1. Fe4MoSc (F-43m): r²SCAN magnetisation 1.17 T, spin polarisation at Fermi level 43 %
2. La2Pa2Se7 (Imm2): r2SCAN+rVV10 magnetisation 0.079 T, spin polarisation at Fermi level 74 %